Computed values

| Compound | System | Theory | Remark | IAO partial charge on P in the ground state [e] |
|---|---|---|---|---|
| Al<sub>2</sub>O<sub>3</sub>-covered, indium-terminated InP(001) | P atom (bonded to 4 In at 2.52 to 2.65 Å; 2.0 Å into the InP from the interface) in a stack | HSE | one small model of the interface | -0.35 |